Computed values

Q: What does r2SCAN with HSE06 band edges give for C_i in hafnium(IV) silicate (space group I41/amd) (remark: a lower state may be missing; the host's gap may be too narrow)?
A: The (2+/0) thermodynamic transition level above the valence band edge is 3.32 eV, the (2+/0) thermodynamic transition level below the conduction band edge is 3.92 eV, the (0/−) thermodynamic transition level above the valence band edge is 4.08 eV, the (0/−) thermodynamic transition level below the conduction band edge is 3.17 eV, the (−/2−) thermodynamic transition level above the valence band edge is 4.68 eV and the (−/2−) thermodynamic transition level below the conduction band edge is 2.56 eV.

Q: What does harmonic transition-state theory on rev-vdW-DF2 give for the reaction SiCH3* + H* → CH4* + Si* on Co/Si-terminated CoSi(100) (remark: this method missed its lab check on barriers)?
A: The log10 of the forward rate coefficient in s⁻¹ per surface site at 200 °C, for unit coverages of the reactants is -3.3, the log10 of the forward rate coefficient in s⁻¹ per surface site at 300 °C, for unit coverages of the reactants is -0.4, the log10 of the forward rate coefficient in s⁻¹ per surface site at 400 °C, for unit coverages of the reactants is 1.7 and the common logarithm of the rate constant of the back reaction in s⁻¹ per site, at 300 °C and unit coverages is -1.1.

Task: estimate the ωB97M-V//ωB97X-D3(BJ) result for gaseous TiCl3(StBu) (name: (tert-butanethiolato)trichlorotitanium).
Answer: contribution of titanium 3d atomic orbitals to the molecular orbital holding the excess electron in the relaxed anion 77 %, contribution of chlorine 3p atomic orbitals to the molecular orbital holding the excess electron in the relaxed anion 12 %, weight of the relaxed anion's excess-electron orbital outside the span of the occupied free-atom shells 8 % and r_rms (added-electron orbital, anion at its optimized geometry) 1.4 angstrom

Q: What does transition-state theory on optB88-vdW//r2SCAN+rVV10 (no better than guessing on published processes) give for the initial uptake of HfCl4 after the inhibitor butylphosphonic acid (100 Pa; a full layer wherever it stays) on bare Cu(111) as against amorphous SiO2 with 4.1 × 10¹⁴ OH/cm² (precursor gas at 10 Pa) (remark: r2SCAN+rVV10 missed its lab check on sticking probabilities; first steps on ideal surfaces, not a film's selectivity; one patch of a glass that a learned potential made; the limits are for a further step that takes 1 s or no time; the slab has a lower form; this approach missed its lab check on selectivity; uptake on Cu(111) is rough; uptake on SiO2 may be too high)?
A: The log10 uptake-rate ratio, Cu(111) over SiO2, at 150 °C (lower bound) is -17.3, the log10 uptake-rate ratio, Cu(111) over SiO2, at 250 °C (lower bound) is -17.3, the log10 uptake-rate ratio, Cu(111) over SiO2, at 350 °C (lower bound) is -17.2, the log10(uptake rate on Cu(111) / uptake rate on SiO2) at 150 °C, upper limit is -11.5, the log10(uptake rate on Cu(111) / uptake rate on SiO2) at 250 °C, upper limit is -10.0 and the log10(uptake rate on Cu(111) / uptake rate on SiO2) at 350 °C, upper limit is -9.0.

Q: What does RPBE on rescaled rev-vdW-DF2 geometries give for a single Sn-for-Al substitution 2.2 Å under the mixed Al–Ir termination of IrAl(110) (remark: the same calculation in rev-vdW-DF2 missed its lab check on pure metals)?
A: The ΔE_sub for host + α-Sn(s) → Sn-substituted host + Al(s) is 2.53 eV and the energy of segregation from the corresponding site 4.4 Å deep to this site (negative if favorable) is -0.37 eV.

Task: estimate the r²SCAN result for interstitial Mn in monoclinic HfO2 (space group P21/c).
Answer: d_min(Mn–O), q = +4 1.83 angstrom, d_min(Mn–O), q = +3 1.85 angstrom, d_min(Mn–O), q = 0 1.96 angstrom, d_min(Mn–O), q = -1 1.92 angstrom and d_min(Mn–O), q = -2 1.96 angstrom

Task: estimate the harmonic transition-state theory on r2SCAN+rVV10//rev-vdW-DF2 result for the ε-TaN(10-11) surface reaction Ta(NH)I4(ad) + H(ad) → Ta(NH)I3(ad) + HI(ad) (N termination) (remark: the same calculation in rev-vdW-DF2 missed its lab check on barriers; a much lower path may exist; a reactant or product has no intact minimum).
Answer: log10 of the forward rate coefficient in s⁻¹ per surface site at 200 °C, for unit coverages of the reactants -18.3, log10 of the forward rate coefficient in s⁻¹ per surface site at 300 °C, for unit coverages of the reactants -12.7 and log10 of the forward rate coefficient in s⁻¹ per surface site at 400 °C, for unit coverages of the reactants -8.7

Task: estimate the B3LYP-D4/C-PCM result for the third intermediate in the aqueous cleavage of the Si-O bond of Si(OH)F2-OSiH3 (a cluster model of SiO2) by F⁻ with NH4⁺ (3 further explicit waters, etchant at 1 mol/L, its parts already together, associative path; at this point: adduct).
Answer: Si(central)–O(leaving) bond length 2.011 angstrom

Task: estimate the r²SCAN result for a Ga atom (bonded to 4 O; 3.55 Å from the defect) at an O vacancy (charge +2; the missing O was bonded to 2 In and 1 Zn; nearest metals Zn at 2.0 Å, In at 2.1 Å, In at 2.3 Å, Zn at 2.7 Å and Zn at 3.1 Å) in am-InGaZnO4 (remark: such values missed their lab check; a learned potential made the glass).
Answer: ⁷¹Ga NMR quadrupolar coupling parameter C_Q 10.1 MHz and asymmetry parameter of the nuclear quadrupole interaction 0.55

Q: What does GGA-PBEsol give for orthorhombic Pca2_1 HfO2 with Gd and Si on 6.25% and 3.12% of the cation sites and compensating V_O on 1.56% of the O sites (σ = 0, single SQS configuration, Hf29Gd2SiO63) (remark: not checked against measurements)?
A: The unit-cell parameter a is 5.239 angstrom, the unit-cell edge b is 5.041 angstrom and the unit-cell parameter c is 5.070 angstrom.

Task: estimate the r²SCAN result for Ni replacing Ta at the peak of the γ-surface path for a 1/2[1-11] displacement on (110) in elemental tantalum (space group Im-3m).
Answer: Bader charge of Ni at the site nearest the fault plane -1.01 e, nearest-neighbor distance of Ni on the site nearest the fault plane 2.67 angstrom, Bader charge of Ni far from the fault -0.94 e, distance between Ni and its closest neighboring atom, far from the fault 2.818 angstrom and relaxation volume Ω_rel in the bulk-like region distant from the fault -7.2 Å3

Q: What does TASK give for substitutional Mg on an In site near the amorphous Al2O3/amorphous In3GaZn2O8 interface (2.4 Å into the a-In3GaZn2O8 from interface 1) (remark: one site in one model; a metastable level in HSE06; the glass itself may hold the carrier; includes a wider rearrangement of the stack; the same calculation in HSE06 missed its lab check)?
A: The (+1/0) charge transition level above the VBM of amorphous In3GaZn2O8 is 0.51 eV.

Q: What does HSE06 give for Si_i in zinc blende carborundum (3C polytype, charge +1, spin 1/2, about Cs symmetry, nucleus: C with 4 Si at 1.85 to 1.90 Å, 4.25 Å from the atom with the most spin, mean of 2 alike) (remark: this charge is never the stable one; the state is in doubt)?
A: The smallest-magnitude principal value of the ¹³C hyperfine tensor is 30.6 MHz, the intermediate-magnitude principal value of the ¹³C hyperfine tensor is 30.7 MHz, the ¹³C hyperfine tensor eigenvalue with the largest absolute value is 36.5 MHz and the core-polarization correction to the ¹³C Fermi-contact hyperfine coupling is -1.30 MHz.

Task: estimate the CCSD(T)//ωB97X-D3(BJ) result for the gas-phase ligand exchange SiCl(CH3)3 + Si2H6 → SiHCl(CH3)2 + CH3SiH2SiH3 (remark: not checked against measurements).
Answer: enthalpy of activation at 298 K (singlet pathway, from separated reactants) 286.8 kJ mol⁻¹

Task: estimate the GGA-PBEsol result for wurtzite Al0.67Sc0.33N with 4.17% Mg and 4.17% Hf on the cation sublattice (σ = 0, single SQS configuration, Al28Sc16Hf2Mg2N48) (remark: the same calculation in r2SCAN+rVV10 missed its lab check).
Answer: electromechanical coupling factor kt² 29.5 %

Q: What does harmonic transition-state theory on rev-vdW-DF2 give for the reaction H2* + I* → HI* + H* on Si-terminated hexagonal MoSi2(10-11) (remark: this method missed its lab check on barriers; DFT didn't follow the whole path)?
A: The common logarithm of the rate constant of the back reaction in s⁻¹ per site, at 300 °C and unit coverages is 9.8.